Task: estimate the DFT (r2SCAN) result for LaPd5InP2 [P4/mmm].
Answer: bulk modulus 142 GPa